Al4P3Sb (Cm, no. 8) by GFN1-xTB (tight binding) → atomic volume 22 Å³/atom
Bi2Sb2Se3Te3 (Pm, no. 6) by PBE+D3(BJ) → average interlayer spacing 9.706 angstrom
MgZnO2, film, in (001) orientation,, ~9 Å thick ({100} of the parent cubic lattice) by PBEsol+D3(BJ) → IP 4.7 eV
tetragonal PbTiO3 (P4mm) by DFT-LDA → computed largest energy gap near the Fermi level 1.627 eV, computed occupied-unoccupied gap 1.627 eV